DFT results

Formula & Space group & System & Method & Remark & Result \\
\hline
AgSbS2 & Pnma & (100) surface, 12.3 Å film & PBEsol+D3(BJ) & - & CBM depth below vacuum 4.98 eV \\
Al₅CuCo₄ & P4/mmm & point defect Sn(Al) (site 1 of 3), 4% Sn & WC & - & DOS within ~0.4 eV of EF 0.480 states/eV per atom \\
Ga₂InP₂As & P3m1 & point defect Si(As) (site 2 of 2), 1 in 6 & DFT-HSE06 & - & ΔE_sub 1.95 eV \\
Fe₈V₄Y & I4/mmm & point defect Ta(V), 1 in 8 & DFT-r2SCAN & doubtful & DOS within ~0.4 eV of EF 0.771 states/eV per atom; spin polarisation near the Fermi level -2.90 %; net spin magnetization integrated over the cell 21.35 μB; largest atomic spin magnetic moment 2.309 μB \\
Ru5Ni3 & P-6m2 & - & DFT-r2SCAN & - & formation enthalpy 0.14 eV atom⁻¹ \\
Zn₂CdTe₃ & P3m1 & - & DFT-r2SCAN & - & calculated largest gap near EF 1.301 eV; calculated electronic gap between occupied and empty levels 1.301 eV \\
Nb₃Ti₃Ge₂Si & P6̄2m & (101̄0)-oriented surface, 11.8 Å film & MS-B86bl & - & work function Φ 3.86 eV \\
ScGe₃ & Cmcm & (001)-oriented surface, 5.7 Å film & DFT-HSE06 & - & calculated bandgap energy 0.00 eV \\
Ti2Ni3 & Cmcm & - & DFT-PBEsol & - & DOS within ~0.4 eV of EF 0.801 states/eV per atom; Hill-averaged shear modulus GH 56.77 GPa; isotropic Young's modulus in the Voigt–Reuss–Hill (VRH) scheme 154.3 GPa; ν (Hill average) 0.359 \\
SrRhGe3 & I4mm & (100) surface, 4.4 Å film & DFT-r2SCAN & - & surface formation energy 0.92 J/m² \\
Pt₂YBa & P4/mmm & - & DFT-r2SCAN & - & formation enthalpy -1.07 eV atom⁻¹ \\
SnSi₂Ge₃ & C2/m & - & DFT-PBEsol & - & bulk modulus K 67 GPa \\
CuAl2-type FeGe₂ & - & point defect Mg(Ge), 1 in 16 & DFT-PBEsol & - & cell parameter a 5.845 angstrom; unit-cell edge length c 4.863 angstrom; mean dopant–neighbour distance over the 15 closest atoms 2.874 angstrom; ΔV/V (per-atom volumes) 0.999 % \\
InTeS₂ & R3̄m & (101̄0)-oriented surface, 10.9 Å film & DFT-HSE06 & - & work function Φ 5.39 eV \\
Sn₅Se₄ & P2₁/c & (010)-oriented surface, 5.7 Å film & DFT-PBEsol & - & mean NN distance 2.671 angstrom; slab thickness between the outermost nuclei 4.549 angstrom; shortest interatomic distance 2.607 angstrom \\
MgMn2F6 & R-3 & (0001) surface, 15.2 Å film & DFT-r2SCAN & doubtful: the cell's symmetry or starting geometry may have kept it from a lower structure & slab thickness between the outermost nuclei 11.06 angstrom \\